Calculated properties

## wurtzite-stannite Cu2MgSiSe4 (010)/emplectite BiCuS2 (001)
r2SCAN+rVV10 results
ideal work of separation: 0.71 J m-2
shortest interatomic distance across the interface: 2.24 Å
interface dipole (ID): -0.22 eV

## I4/mmm ZrH2(101) on Fm-3m Co2FeAl(100)
r2SCAN+rVV10 results
ideal work of separation: 3.70 J m-2
shortest interatomic distance across the interface: 1.61 Å
Φ(ZrH2) − Φ(Co2FeAl): -0.29 eV